Compound	Method	Remark	Defect segregation energy, E_seg, from the WSi2 bulk to the boundary (negative for attraction) [eV]
diffusion of the pair of substitutional Sb and a vacancy on Si sites along the (211) twin boundary in C11b WSi2	PBEsol	not checked against measurements	-1.55